First-principles data

Si (Fd-3m, No. 227), PKA on the Si sublattice, PKA coordinated by 4 Si, 144-atom supercell, 0 K, recoil direction [-1 -0.48 0.9], 16° from the direction to a bonded neighbor, impact parameter 0.7 Å with the Si atom 2.3 Å ahead, single trajectory, PKA energy 14.3 eV by r²SCAN molecular dynamics => PKA displacement at t = 37.01 fs 1.34 Å, PKA displacement at t = 54.6 fs 1.56 Å, PKA displacement at t = 86.21 fs 1.76 Å
reaction (Cp)* → CHCHCHCHCH* on Al-terminated θ-CuAl2(001) by optB88-vdW//rev-vdW-DF2 (remark: the same calculation in rev-vdW-DF2 missed its lab check) => forward barrier E_a,fwd, referenced to the adsorbed reactant 1.40 eV
m-HfO2, Re_Hf, N↑ − N↓ equivalent to 3 μB at q = 0 and 2 μB at q = -1 by HISS (remark: this method missed its lab check) => charge-state transition level (0/-1) referenced to the VBM 5.26 eV, charge-state transition level (0/-1) under the CBM 1.32 eV
HNMe2 adsorbed on fluorinated β-Ga2O3(010), with 2.9 terminal F and 8.7 bridging F per nm², coverage 0.73 per nm², intact by r²SCAN+rVV10 (remark: not checked against measurements; the surface is metastable, as it has a lower form) => energy of adsorption, negative when adsorption is favorable -2.31 eV